DFT-LDA run on Ge2Si3C3 in P3m1, +1.5% shear strain between [11-20] and [1-100] finished: average DOS within approximately ±0.2 eV of the Fermi level = 0.238 states/eV per atom, strain-induced change in total energy = 1.200 meV/atom, shearing stress = 1.931 GPa
GFN1-xTB (tight binding) run on AsGa3P2 in I-4m2, No. 119, biaxial ε_∥ = -1%, (001) plane finished: strain-induced change in total energy = 1.453 meV/atom, mean in-plane stress σ_∥ (positive = tensile) = -1.032 GPa
PET-MAD-S 1.6+D3(BJ) (machine-learned potential) run on ordered Ba0.5Ca0.5Te in P63/mmc, No. 194 finished: mean κ_lat (T = 300 K) = 3.294 W/(m K), phonon thermal conductivity perpendicular to the c-axis at room temperature = 2.969 W/(m K), c-axis lattice thermal conductivity at room temperature = 3.944 W/(m K), isotropic average of the lattice thermal conductivity tensor at room temperature in the absence of isotopic disorder = 3.358 W/(m K)
optB88-vdW run on C2CaN2SSe in P-1, No. 2 finished: average electron effective mass = 1.06 m_e